Simulation summary

revPBE run on In2AlGaO6 [R3] finished: average electron effective mass = 0.20 m0
GGA-PBE run on Pb2BiTaO6 [Pmm2], at 1.5 GPa finished: average electron effective mass = 0.56 m0
GGA-PBEsol run on YAlGa2N4 [I-4], uniaxially strained by +1.6% along [001] finished: average electron effective mass = 0.26 m0
GGA-PBE run on MgHg3Ti2Se8 [C2] finished: average electron effective mass = 0.48 m0